Calculated properties

- Ru3Ni2Cu (space group P4mm): PET-OMat-S (machine-learned potential) (remark: without LO-TO splitting) ω$_{max}$(Γ) 266 cm⁻¹
- LiNbIrAl (space group F-43m): vdW-DF-C09 (remark: without LO-TO splitting) ω$_{max}$(Γ) 463 cm⁻¹